Computed values

1. Mo2C (space group Pbcn), ζ-Fe2N-type structure (a < c < b), uniaxial tension along [100], other stresses relaxed: DFT-r2SCAN transverse strain (perpendicular to the load and to [010], at 1% tensile strain) -0.3 %, transverse strain (perpendicular to the load and to [010], at 2.5% tensile strain) -0.9 %, transverse strain (perpendicular to the load and to [010], at 5% tensile strain) -1.8 %, transverse strain (perpendicular to the load and to [010], at 7.5% tensile strain) -2.6 %, transverse strain (perpendicular to the load and to [010], at 10% tensile strain) -3.3 %, transverse strain (perpendicular to the load and to [010], at 12.5% tensile strain) -3.8 %
2. BeSe (space group F-43m), [110] tensile deformation with full transverse and shear relaxation: DFT-r2SCAN transverse strain (along [001], at 30% tensile strain) -12.5 %
3. VAl3 (space group I4/mmm), D022 structure, in tension along [100], other stresses relaxed: DFT-r2SCAN (remark: run without spin, though a magnetic state lies lower at the highest stress) transverse strain (along [010], at 1% tensile strain) -0.4 %, transverse strain (along [010], at 2.5% tensile strain) -0.9 %, transverse strain (along [010], at 5% tensile strain) -1.8 %, transverse strain (along [010], at 7.5% tensile strain) -2.7 %, transverse strain (along [010], at 10% tensile strain) -3.7 %, transverse strain (along [010], at 12.5% tensile strain) -5.2 %
4. BaF2 (space group Fm-3m), CaF2 prototype, tensile axis ∥ [110], all other σ_ij = 0: DFT-r2SCAN transverse strain (perpendicular to the load and to [001], at 1% tensile strain) -0.3 %, transverse strain (perpendicular to the load and to [001], at 2.5% tensile strain) -0.7 %, transverse strain (perpendicular to the load and to [001], at 5% tensile strain) -1.4 %, transverse strain (perpendicular to the load and to [001], at 7.5% tensile strain) -2.1 %, transverse strain (perpendicular to the load and to [001], at 10% tensile strain) -2.6 %, transverse strain (perpendicular to the load and to [001], at 12.5% tensile strain) -3.2 %
5. GaN (space group P63mc), ordered alloy with Ge on 1 of 8 Ga sites, wurtzite structure, neutral Ga7GeN8 cell of symmetry P3m1, in tension along [0001], other stresses relaxed: DFT-r2SCAN (remark: run without spin, though a magnetic state lies lower at the highest stress) transverse strain (perpendicular to the load and to [2-1-10], at 1% tensile strain) -0.2 %, transverse strain (perpendicular to the load and to [2-1-10], at 2.5% tensile strain) -0.6 %, transverse strain (perpendicular to the load and to [2-1-10], at 5% tensile strain) -1.1 %, transverse strain (perpendicular to the load and to [2-1-10], at 7.5% tensile strain) -1.5 %, transverse strain (perpendicular to the load and to [2-1-10], at 10% tensile strain) -1.8 %, transverse strain (perpendicular to the load and to [2-1-10], at 11.2% tensile strain) -1.9 %
6. CuAl2 (space group I4/mcm), C16 phase, under uniaxial tensile stress along [110]: DFT-r2SCAN (remark: the structure may change to another form before the highest stress; past the first instability in r2SCAN) transverse strain (perpendicular to the load and to [001], at 15% tensile strain) -5.9 %, transverse strain (perpendicular to the load and to [001], at 17.5% tensile strain) -7.3 %, transverse strain (perpendicular to the load and to [001], at 20% tensile strain) -8.7 %, transverse strain (perpendicular to the load and to [001], at 22.5% tensile strain) -9.4 %, transverse strain (perpendicular to the load and to [001], at 25% tensile strain) -9.6 %, transverse strain (perpendicular to the load and to [001], at 26.2% tensile strain) -9.8 %
7. Pd2Si (space group P-62m), Fe2P-type structure, in tension along [0001], other stresses relaxed: DFT-r2SCAN (remark: past the first instability in r2SCAN) transverse strain (along [2-1-10], at 27.5% tensile strain) -6.7 %, transverse strain (along [2-1-10], at 30% tensile strain) -7.0 %, transverse strain (along [2-1-10], at 32.5% tensile strain) -7.3 %, transverse strain (along [2-1-10], at 35% tensile strain) -7.6 %, transverse strain (along [2-1-10], at 37.5% tensile strain) -7.9 %, transverse strain (along [2-1-10], at 40% tensile strain) -8.1 %
8. BAs (space group F-43m), [221] tensile deformation with full transverse and shear relaxation: DFT-r2SCAN transverse strain (perpendicular to the load and to [1-10], at 1% tensile strain) -0.2 %, transverse strain (perpendicular to the load and to [1-10], at 2.5% tensile strain) -0.4 %, transverse strain (perpendicular to the load and to [1-10], at 5% tensile strain) -0.8 %, transverse strain (perpendicular to the load and to [1-10], at 7.5% tensile strain) -1.1 %, transverse strain (perpendicular to the load and to [1-10], at 10% tensile strain) -1.4 %, transverse strain (perpendicular to the load and to [1-10], at 12.5% tensile strain) -1.8 %
9. Ni3Al (space group Pm-3m), ordered fcc (L1_2), tensile axis ∥ [111], σ_ij = 0 except for the axial component: DFT-PBEsol transverse strain (perpendicular to the load and to [1-10], at 1% tensile strain) -0.2 %, transverse strain (perpendicular to the load and to [1-10], at 2.5% tensile strain) -0.5 %, transverse strain (perpendicular to the load and to [1-10], at 5% tensile strain) -0.9 %, transverse strain (perpendicular to the load and to [1-10], at 7.5% tensile strain) -1.2 %, transverse strain (perpendicular to the load and to [1-10], at 10% tensile strain) -1.6 %
10. Ge (space group Fd-3m), ordered alloy with Bi on 1 of 16 Ge sites, neutral Ge15Bi cell of symmetry F-43m, in tension along [111], other stresses relaxed: DFT-r2SCAN (remark: the structure may change to another form before the highest stress) transverse strain (perpendicular to the load and to [1-10], at 12.5% tensile strain) -1.5 %, transverse strain (perpendicular to the load and to [1-10], at 15% tensile strain) -2.1 %, transverse strain (perpendicular to the load and to [1-10], at 17.5% tensile strain) -2.2 %, transverse strain (perpendicular to the load and to [1-10], at 18.8% tensile strain) -2.3 %, transverse strain (perpendicular to the load and to [1-10], at 20% tensile strain) -2.3 %
11. PtAl2 (space group Fm-3m), fluorite phase, relaxed tensile test along [100], constant confining pressure of 8 GPa, σ and ε referenced to the hydrostatically compressed crystal: DFT-r2SCAN (remark: past the first instability in r2SCAN) transverse strain (perpendicular to the load and to [010], at 25% tensile strain) -8.8 %, transverse strain (perpendicular to the load and to [010], at 27.5% tensile strain) -9.4 %, transverse strain (perpendicular to the load and to [010], at 30% tensile strain) -10.0 %, transverse strain (perpendicular to the load and to [010], at 32.5% tensile strain) -10.5 %, transverse strain (perpendicular to the load and to [010], at 35% tensile strain) -10.9 %, transverse strain (perpendicular to the load and to [010], at 37.5% tensile strain) -11.4 %
12. W (space group Im-3m), ordered Al-for-W substitution (1 per 16 W sites), charge-neutral W15Al cell with Pm-3m symmetry, uniaxial tensile loading along [100], all other stress components relaxed to zero: DFT-r2SCAN transverse strain (along [010], at 15% tensile strain) -4.6 %, transverse strain (along [010], at 17.5% tensile strain) -5.6 %